Computed values

HSE06 hybrid DFT predicts that a vacancy of O next to a vacancy of Zr in monoclinic ZrO2 (P21/c) (charge -1, spin 1/2, on the O site with 3 Zr at a mean 2.09 Å, about C1 symmetry, nucleus: Zr with 7 O at 2.02 to 2.29 Å, 2.15 Å from the atom with the most spin) (remark: this charge is never the stable one) has a ⁹¹Zr quadrupole coupling constant CQ of -21.1 MHz, an asymmetry of the EFG tensor of 0.34, a net spin within the atom's Voronoi cell of -0.011 electrons, a s-projected spin magnetization within the atom's PAW sphere of -0.003 electrons, an atomic p spin population ρp (PAW sphere) of -0.001 electrons and a d-projected spin magnetization within the atom's PAW sphere of -0.010 electrons.